DFT results

| formula | space group | functional | remark | result |
|---|---|---|---|---|
| monoclinic PtPd2Sr8 | C2/m | r2SCAN | - | elastic constant (C11) 38.9 GPa; elastic constant (C12) 19.9 GPa; elastic constant (C13) 15.2 GPa; elastic constant (C22) 34.2 GPa; elastic constant (C23) 15.4 GPa; elastic constant (C33) 34.9 GPa |
| Ti2SiC MAX phase | - | r2SCAN | - | elastic constant (C11) 321 GPa; elastic constant (C12) 81.6 GPa; elastic constant (C13) 107 GPa; elastic constant (C33) 345 GPa; elastic constant (C44) 148 GPa |
| Ti4O7 | P1 | r2SCAN+U | - | elastic constant (C24) -7.4 GPa; elastic constant (C25) -9.6 GPa; elastic constant (C26) -2.6 GPa; elastic constant (C34) 15.5 GPa; elastic constant (C35) 2.3 GPa; elastic constant (C36) 10.7 GPa |
| monoclinic Al8Pd3Ca3 | C2/m | r2SCAN | - | elastic constant (C44) 54.5 GPa; elastic constant (C55) 37.4 GPa; elastic constant (C66) 47.5 GPa; elastic constant (C15) -3.9 GPa; elastic constant (C25) -14.3 GPa; elastic constant (C35) 14.6 GPa |
| tetragonal Al4NiY2Si2 | I4/mmm | r2SCAN | - | elastic constant (C11) 192 GPa; elastic constant (C12) 57.6 GPa; elastic constant (C13) 48.8 GPa; elastic constant (C33) 220 GPa; elastic constant (C44) 66.7 GPa; elastic constant (C66) 78.2 GPa |
| monoclinic GaIrLa2 | P21/m | r2SCAN | - | elastic constant (C46) 1.1 GPa |
| trigonal Fe8Mo3Nb | P3m1 | r2SCAN | - | elastic constant (C11) 351 GPa; elastic constant (C12) 126 GPa; elastic constant (C13) 119 GPa; elastic constant (C33) 358 GPa; elastic constant (C44) 98.7 GPa; elastic constant (C14) 1.8 GPa |
| orthorhombic AgPt2Y3 | Cmmm | r2SCAN | - | elastic constant (C11) 145 GPa; elastic constant (C12) 78.0 GPa; elastic constant (C13) 78.5 GPa; elastic constant (C22) 153 GPa; elastic constant (C23) 82.7 GPa; elastic constant (C33) 151 GPa |
| orthorhombic AlY6S4 | Cmcm | r2SCAN | - | elastic constant (C11) 132 GPa; elastic constant (C12) 66.8 GPa; elastic constant (C13) 49.1 GPa; elastic constant (C22) 123 GPa; elastic constant (C23) 58.1 GPa; elastic constant (C33) 145 GPa |
| orthorhombic Zn6CuNi5 | Cmmm | r2SCAN | elastically unstable | elastic constant (C11) 290 GPa; elastic constant (C12) 41.0 GPa; elastic constant (C13) 161 GPa; elastic constant (C22) 289 GPa; elastic constant (C23) 154 GPa; elastic constant (C33) 180 GPa |
| monoclinic RhY4Se2S | P2/m | r2SCAN | - | elastic constant (C46) 14.6 GPa |
| Ca3TaO6 | R-3 | r2SCAN | - | elastic constant (C11) 179 GPa; elastic constant (C12) 77.8 GPa; elastic constant (C13) 83.3 GPa; elastic constant (C33) 145 GPa; elastic constant (C44) 31.8 GPa; elastic constant (C14) 1.6 GPa |
| orthorhombic InCuPtPd | Pmmm | r2SCAN | - | elastic constant (C11) 229 GPa; elastic constant (C12) 142 GPa; elastic constant (C13) 146 GPa; elastic constant (C22) 229 GPa; elastic constant (C23) 133 GPa; elastic constant (C33) 242 GPa |
| tetragonal MgKSb | P4/nmm | r2SCAN+rVV10 | - | elastic constant (C11) 60.9 GPa; elastic constant (C12) 7.8 GPa; elastic constant (C13) 15.6 GPa; elastic constant (C33) 41.9 GPa; elastic constant (C44) 11.5 GPa; elastic constant (C66) 21.9 GPa |
| orthorhombic Zn9Ru2Ca3 | Immm | r2SCAN | - | elastic constant (C11) 136 GPa; elastic constant (C12) 45.8 GPa; elastic constant (C13) 55.0 GPa; elastic constant (C22) 106 GPa; elastic constant (C23) 38.7 GPa; elastic constant (C33) 85.8 GPa |
| triclinic C14H10BrNS | P-1 | r2SCAN+rVV10 | - | elastic constant (C24) 0.0 GPa; elastic constant (C25) 4.2 GPa; elastic constant (C26) -0.3 GPa; elastic constant (C34) -0.2 GPa; elastic constant (C35) 1.6 GPa; elastic constant (C36) 1.1 GPa |
| RhPt2Sn4 | C2/m | r2SCAN | - | elastic constant (C11) 232 GPa; elastic constant (C12) 68.5 GPa; elastic constant (C13) 71.8 GPa; elastic constant (C22) 101 GPa; elastic constant (C23) 91.9 GPa; elastic constant (C33) 156 GPa |
| monoclinic Y6Sb2Te3S | C2/m | r2SCAN+rVV10 | - | elastic constant (C46) -11.3 GPa |
| cubic Ca6Si2O | Fm-3m | r2SCAN | - | elastic constant (C11) 99.9 GPa; elastic constant (C12) 21.3 GPa; elastic constant (C44) 45.3 GPa |
| CuGa2Al6 | Immm | r2SCAN | - | elastic constant (C44) 24.9 GPa; elastic constant (C55) 20.6 GPa; elastic constant (C66) 31.1 GPa |
| orthorhombic Ga2AuSc | Cmcm | r2SCAN | - | elastic constant (C11) 187 GPa; elastic constant (C12) 72.4 GPa; elastic constant (C13) 92.8 GPa; elastic constant (C22) 190 GPa; elastic constant (C23) 65.6 GPa; elastic constant (C33) 151 GPa |
| Y2Fe6Co6P7 | P-6 | r2SCAN | - | elastic constant (C11) 296 GPa; elastic constant (C12) 86.7 GPa; elastic constant (C13) 111 GPa; elastic constant (C33) 297 GPa; elastic constant (C44) 129 GPa |
| Sc4AuPSe2 | P2/m | r2SCAN | - | elastic constant (C44) 53.8 GPa; elastic constant (C55) 55.8 GPa; elastic constant (C66) 44.3 GPa; elastic constant (C15) -19.5 GPa; elastic constant (C25) 21.8 GPa; elastic constant (C35) 2.4 GPa |
| VNi4P16 | C2/c | r2SCAN | - | elastic constant (C11) 278 GPa; elastic constant (C12) 69.3 GPa; elastic constant (C13) 61.0 GPa; elastic constant (C22) 238 GPa; elastic constant (C23) 60.1 GPa; elastic constant (C33) 275 GPa |
| monoclinic Ga3Rh2Sc2Ge | Cm | r2SCAN | - | elastic constant (C11) 206 GPa; elastic constant (C12) 90.3 GPa; elastic constant (C13) 88.1 GPa; elastic constant (C22) 212 GPa; elastic constant (C23) 122 GPa; elastic constant (C33) 160 GPa |
| orthorhombic IrCuO4 | Cmmm | r2SCAN | - | elastic constant (C11) 427 GPa; elastic constant (C12) 67.5 GPa; elastic constant (C13) 118 GPa; elastic constant (C22) 323 GPa; elastic constant (C23) 182 GPa; elastic constant (C33) 439 GPa |
| monoclinic AgSrSbSe3 | P21/m | r2SCAN+rVV10 | - | elastic constant (C11) 50.0 GPa; elastic constant (C12) 31.0 GPa; elastic constant (C13) 33.0 GPa; elastic constant (C22) 91.3 GPa; elastic constant (C23) 30.2 GPa; elastic constant (C33) 81.5 GPa |
| Ba2AuBi2 | C2/m | r2SCAN+rVV10 | - | elastic constant (C44) 25.5 GPa; elastic constant (C55) 25.0 GPa; elastic constant (C66) 13.2 GPa; elastic constant (C15) -7.7 GPa; elastic constant (C25) -2.1 GPa; elastic constant (C35) -3.0 GPa |
| orthorhombic HfInCuS3 | Cmcm | r2SCAN | - | elastic constant (C11) 119 GPa; elastic constant (C12) 20.4 GPa; elastic constant (C13) 16.2 GPa; elastic constant (C22) 53.4 GPa; elastic constant (C23) 15.6 GPa; elastic constant (C33) 145 GPa |
| Y3Sb2As | P-3m1 | r2SCAN+rVV10 | - | elastic constant (C11) 126 GPa; elastic constant (C12) 35.5 GPa; elastic constant (C13) 50.4 GPa; elastic constant (C33) 116 GPa; elastic constant (C44) 61.6 GPa; elastic constant (C14) 19.5 GPa |
| Gd2Mo3O12 | Pba2 | r2SCAN | - | elastic constant (C11) 79.2 GPa; elastic constant (C12) 14.6 GPa; elastic constant (C13) 31.7 GPa; elastic constant (C22) 67.1 GPa; elastic constant (C23) 29.4 GPa; elastic constant (C33) 106 GPa |
| CdIn4Sb4Se | R3m | r2SCAN+rVV10 | - | elastic constant (C11) 79.7 GPa; elastic constant (C12) 32.4 GPa; elastic constant (C13) 27.7 GPa; elastic constant (C33) 82.9 GPa; elastic constant (C44) 17.8 GPa; elastic constant (C14) -6.9 GPa |